Formula & Space group & Functional & e-ph resistivity at 300 K (I ∥ ab) [micro-ohm cm] & Phonon-limited resistivity along the c axis at 300 K [micro-ohm cm] & Electron-phonon coupling constant λ & 300 K electron mean free path [nm] \\
\hline
TiWGe & I4mm & r2SCAN & 59.02 & 36.50 & 0.475 & 4.574 \\